Simulation summary

Formula	Space group	Case	Functional	Remark	Result
Co₂₃B₃C₃	R3m	-	DFT-PBE	-	net magnetization 0.96 μB/atom
Sr2ZrSnO6	P4/mmm	at 3 GPa	PET-OMat-S (machine-learned potential)	-	mean atomic volume 14.0 Å³/atom
NbTaLi₂O₆	R3	-	GLLB-SC	doubtful	electron effective mass 1.56 m0
Sr2LaCr2O7	I4mm	-	PBE+U	-	mean atomic volume 12.9 Å³/atom
Ru3PtPdNi	Pmm2	-1% biaxial strain in the (001) plane	DFT-PBE	-	distance from palladium to the furthest atom in its first coordination sphere 2.824 Å; strain perpendicular to the (001) plane 1.019 %
AsPSeTe2	R3m	-	PBE+D3(BJ)	without LO-TO splitting	ω_max(Γ) 293 cm^-1
Li2AgHF2	P-3m1	-0.75% biaxial strain in the (0001) plane	PBE+D3(BJ)	doubtful	density of states within about 0.2 eV of the Fermi energy 0.056 states/eV per atom
Al3PAs2	P3m1	-	DFT-PBE	-	calculated smallest direct gap 1.942 eV
MnGeS₂	C2/m	-1.5% (001) biaxial strain	WC	-	maximum local spin moment 4.107 μB
Na₃HF₂	C2/m	uniaxially strained by -1.6% along [100]	HSE06@PBE	-	calculated bandgap 5.36 eV
MnFe2Ni9	P4/mmm	-	SevenNet-l3i5 (machine-learned potential)	-	VRH shear modulus G 75.95 GPa; E_Hill 198.5 GPa; c11 228.5 GPa; c12 142.9 GPa; c13 141.1 GPa; c33 234.2 GPa
TiZrBa₂O₆	P4/mmm	uniaxially strained by -2% along [110]	rigid-ion Morse (force field)	-	mean atomic volume 13.7 Å³/atom
NiCo₃Mn	R3m	-	AM05	-	net magnetization 0.79 μB/atom
Ni₄SiGe₃	Pmn2₁	uniaxially strained by +3% along [001]	DFT-PBEsol	-	density of states within about 0.4 eV of the Fermi energy 0.325 states/eV per atom; uniaxial stress σ (positive in tension) 2.558 GPa
PbSiP₂	P3m1	-	DFT-PBEsol	-	mass per unit volume 4.729 g/cm3; mean nearest-neighbour (NN) spacing 2.350 Å; unit-cell parameter a 3.722 Å; length of lattice vector c 8.699 Å; avg. NN distance at the P site (8 neighbors) 3.163 Å
WMnB8	P2/m	on the lattice of CrMnB8	WC	-	net magnetization 0.06 μB/atom
VHfS₄	C2/m	spin-polarized, FM	SCAN	-	density of states within about 0.4 eV of the Fermi energy 0.353 states/eV per atom; degree of spin polarisation around EF 81.82 %; maximum local spin moment 1.200 μB
ZnSiN₂	R3m	-	GW (G0W0@PBE)	-	calculated bandgap 1.97 eV
Li2SrTa2O7	I4/mmm	-	DFT-r2SCAN	-	formation energy from the elements -3.05 eV/atom
W₈Ti₂ZrHf	P3m1	-	DFT-PBE	-	unit-cell parameter a 5.383 Å; length of lattice vector c 8.613 Å; mass per unit volume 14.11 g/cm3; mean nearest-neighbour (NN) spacing 2.789 Å
AlAgSSe	R3m	-1.5% (0001) biaxial strain	revPBE+D3(BJ)	without LO-TO splitting	ω_max(Γ) 562 cm^-1
ZrHfO₄	P4̄m2	+6.75% [001]/[110] shear strain	GW (G0W0@PBE)	-	calculated bandgap 5.89 eV
YPt5	P6/mmm	-	DFT-PBEsol	-	formation energy from the elements -0.66 eV/atom
In₄TeSe₂S	P3m1	-	PBE+D3(BJ)	doubtful	mass per unit volume 5.397 g/cm3